Simulation summary

crystal; symmetry; functional; result
orthorhombic Sc₅Zr; #38; r2SCAN; "elastic constant (C11) 110 GPa; elastic constant (C12) 32.2 GPa; elastic constant (C13) 32.7 GPa; elastic constant (C22) 117 GPa; elastic constant (C23) 42.5 GPa; elastic constant (C33) 114 GPa"
hexagonal As₂Hf₆Ir; #189; r2SCAN; "elastic constant (C11) 246 GPa; elastic constant (C12) 107 GPa; elastic constant (C13) 101 GPa; elastic constant (C33) 231 GPa; elastic constant (C44) 103 GPa"
Y2IrGa3; Cm; r2SCAN; "elastic constant (C11) 155 GPa; elastic constant (C12) 76.0 GPa; elastic constant (C13) 47.6 GPa; elastic constant (C22) 165 GPa; elastic constant (C23) 88.2 GPa; elastic constant (C33) 143 GPa"
NiPt3Ga; Cmcm; r2SCAN; "elastic constant (C11) 301 GPa; elastic constant (C12) 191 GPa; elastic constant (C13) 195 GPa; elastic constant (C22) 283 GPa; elastic constant (C23) 195 GPa; elastic constant (C33) 303 GPa"
Bi2MnInO6; P1; r²SCAN+U; "elastic constant (C44) 55.1 GPa; elastic constant (C55) 46.2 GPa; elastic constant (C66) 58.5 GPa; elastic constant (C14) -20.9 GPa; elastic constant (C15) -4.4 GPa; elastic constant (C16) 13.8 GPa"
monoclinic Au₂Ge₄La₃; #12; r2SCAN; "elastic constant (C11) 138 GPa; elastic constant (C12) 58.9 GPa; elastic constant (C13) 50.7 GPa; elastic constant (C22) 159 GPa; elastic constant (C23) 60.6 GPa; elastic constant (C33) 144 GPa"
orthorhombic Ru₂Si₂Sr; #70; r2SCAN; "elastic constant (C11) 124 GPa; elastic constant (C12) 76.3 GPa; elastic constant (C13) 118 GPa; elastic constant (C22) 226 GPa; elastic constant (C23) 86.0 GPa; elastic constant (C33) 213 GPa"
monoclinic BaF₇MoZn; #14; r²SCAN+U; elastic constant (C46) -7.2 GPa
C20H36NiS8; P-1; r²SCAN+rVV10; "elastic constant (C11) 22.3 GPa; elastic constant (C12) 14.6 GPa; elastic constant (C13) 3.5 GPa; elastic constant (C22) 16.8 GPa; elastic constant (C23) 2.8 GPa; elastic constant (C33) 18.6 GPa"
orthorhombic Ba₂NbOS₃; #71; r2SCAN; "elastic constant (C11) 191 GPa; elastic constant (C12) 51.9 GPa; elastic constant (C13) 34.7 GPa; elastic constant (C22) 144 GPa; elastic constant (C23) 23.4 GPa; elastic constant (C33) 128 GPa"
monoclinic Ag₂S₂Se₂SnSr; #5; r²SCAN+rVV10; elastic constant (C46) -0.1 GPa
orthorhombic Ca₃Ni₂P₃; #63; r2SCAN; "elastic constant (C11) 179 GPa; elastic constant (C12) 41.1 GPa; elastic constant (C13) 40.3 GPa; elastic constant (C22) 137 GPa; elastic constant (C23) 47.0 GPa; elastic constant (C33) 146 GPa"
monoclinic CuGe₂Sr₂; #12; r2SCAN; "elastic constant (C11) 79.2 GPa; elastic constant (C12) 31.6 GPa; elastic constant (C13) 24.7 GPa; elastic constant (C22) 85.8 GPa; elastic constant (C23) 36.2 GPa; elastic constant (C33) 90.1 GPa"
orthorhombic PtScSi₂; #63; r2SCAN; "elastic constant (C44) 64.5 GPa; elastic constant (C55) 68.8 GPa; elastic constant (C66) 62.0 GPa"
monoclinic Ag₂MgMnO₄; #10; r²SCAN+U; elastic constant (C46) -0.1 GPa
triclinic CaFeO₇P₂; #2; r²SCAN+U; "elastic constant (C11) 209 GPa; elastic constant (C12) 52.7 GPa; elastic constant (C13) 41.9 GPa; elastic constant (C22) 161 GPa; elastic constant (C23) 63.9 GPa; elastic constant (C33) 99.7 GPa"
monoclinic Lu₆O₁₇Si₄; #13; r2SCAN; elastic constant (C46) 9.3 GPa
rhombohedral Co₃NiSc₂; #166; r2SCAN; "elastic constant (C11) 257 GPa; elastic constant (C12) 124 GPa; elastic constant (C13) 74.7 GPa; elastic constant (C33) 222 GPa; elastic constant (C44) 51.4 GPa; elastic constant (C14) 16.3 GPa"
orthorhombic Ga₆Mg₅Zn; #71; r2SCAN; "elastic constant (C44) 19.2 GPa; elastic constant (C55) 27.3 GPa; elastic constant (C66) 15.7 GPa"
cubic AlAu₄; #198; r2SCAN; "elastic constant (C11) 155 GPa; elastic constant (C12) 137 GPa; elastic constant (C44) 30.4 GPa"
monoclinic I₄Tl₂Zn; #4; r²SCAN+rVV10; "elastic constant (C11) 24.6 GPa; elastic constant (C12) 10.2 GPa; elastic constant (C13) 12.4 GPa; elastic constant (C22) 24.3 GPa; elastic constant (C23) 10.6 GPa; elastic constant (C33) 23.7 GPa"
triclinic F₅OV₂; #1; r²SCAN+U; "elastic constant (C11) 71.1 GPa; elastic constant (C12) -26.6 GPa; elastic constant (C13) 22.5 GPa; elastic constant (C22) 73.4 GPa; elastic constant (C23) 30.9 GPa; elastic constant (C33) 118 GPa"
orthorhombic Au₂PRb₄Sb; #38; r²SCAN+rVV10; "elastic constant (C44) 2.9 GPa; elastic constant (C55) 15.6 GPa; elastic constant (C66) 4.6 GPa"
ZrTa2Nb; P4/mmm; r2SCAN; "elastic constant (C11) 233 GPa; elastic constant (C12) 101 GPa; elastic constant (C13) 122 GPa; elastic constant (C33) 204 GPa; elastic constant (C44) 43.0 GPa; elastic constant (C66) 40.0 GPa"
monoclinic K₃O₈P₂Tm; #11; r2SCAN; elastic constant (C46) 1.4 GPa
monoclinic C₁₄H₁₁NO; #4; r²SCAN+rVV10; elastic constant (C46) 1.8 GPa
Tl2PbZrSe4; C2/c; r²SCAN+rVV10; elastic constant (C46) 11.9 GPa
SrAl7; Fm-3m; r2SCAN; "elastic constant (C11) 105 GPa; elastic constant (C12) 40.3 GPa; elastic constant (C44) 52.1 GPa"
triclinic AlGa₃Zn; #2; r2SCAN; "elastic constant (C24) 5.8 GPa; elastic constant (C25) -2.1 GPa; elastic constant (C26) -9.2 GPa; elastic constant (C34) 18.1 GPa; elastic constant (C35) -3.0 GPa; elastic constant (C36) 0.2 GPa"
trigonal AgAu₂Ga₂La; #164; r2SCAN; "elastic constant (C11) 165 GPa; elastic constant (C12) 91.8 GPa; elastic constant (C13) 63.8 GPa; elastic constant (C33) 118 GPa; elastic constant (C44) 28.9 GPa; elastic constant (C14) 8.9 GPa"
hexagonal AuC₂V₄Zn; #187; r2SCAN; "elastic constant (C11) 351 GPa; elastic constant (C12) 97.7 GPa; elastic constant (C13) 118 GPa; elastic constant (C33) 315 GPa; elastic constant (C44) 89.0 GPa"
tetragonal Cu₂NiZn₅; #139; r2SCAN; "elastic constant (C11) 170 GPa; elastic constant (C12) 103 GPa; elastic constant (C13) 129 GPa; elastic constant (C33) 146 GPa; elastic constant (C44) 87.1 GPa; elastic constant (C66) 66.5 GPa"